Calculated properties

| compound | symmetry | case | method | remark | result |
|---|---|---|---|---|---|
| InGaNAs | #156 | point defect P_{As} (4-fold site), 1/8 substitution | DFT-PBEsol | - | density of states N(E) averaged over approximately EF ± 0.4 eV 0.115 states/eV per atom |
| ordered Zr0.5Ti0.5Si | #6 | point defect Ta_{Ti} (site 3 of 4), with 12.5% tantalum | DFT-PBEsol | doubtful: the average over energy may be far from the value at the Fermi level itself, and can even change the other way | density of states N(E) averaged over approximately EF ± 0.4 eV 0.366 states/eV per atom |
| Ti2NbAlC2 | P3m1 | - | DFT-r2SCAN | - | density of states N(E) averaged over approximately EF ± 0.4 eV 0.314 states/eV per atom |
| ordered PtS0.75Se0.75Te0.5 | #6 | - | vdW-DF-cx | - | density of states N(E) averaged over approximately EF ± 0.4 eV 0.254 states/eV per atom |
| V2CoNiSi8 (vanadium cobalt nickel silicide) | #12 | - | DFT-PBE | - | density of states N(E) averaged over approximately EF ± 0.4 eV 0.479 states/eV per atom |
| LiFeP (lithium iron phosphide) | #129 | point defect Mn_{Fe}, 1/8 substitution | DFT-PBEsol | - | density of states N(E) averaged over approximately EF ± 0.4 eV 0.550 states/eV per atom; spin polarization near the Fermi level -9.78 %; cell spin magnetic moment 1.398 μ_B; maximum atom-resolved spin moment 1.294 μ_B |
| ordered ZrSi1.5Ge2.5 | #119 | - | DFT-r2SCAN | - | density of states N(E) averaged over approximately EF ± 0.4 eV 0.324 states/eV per atom |
| TiTa3Al2C2 | P3m1 | neutral Ti vacancy, 32-atom cell | TPSS | - | density of states N(E) averaged over approximately EF ± 0.4 eV 0.331 states/eV per atom |
| intermetallic SrCa5 | #12 | - | r2SCAN+SOC | - | density of states N(E) averaged over approximately EF ± 0.4 eV 1.088 states/eV per atom |
| ordered Si0.5Ge0.25Sn0.25 | #156 | - | DFT-PBEsol | - | density of states N(E) averaged over approximately EF ± 0.4 eV 0.090 states/eV per atom |
| TaNbN (tantalum niobium nitride) | #156 | - | DFT-r2SCAN | - | density of states N(E) averaged over approximately EF ± 0.4 eV 0.415 states/eV per atom |
| HfRuP | P31m | - | DFT-r2SCAN | - | density of states N(E) averaged over approximately EF ± 0.4 eV 0.458 states/eV per atom |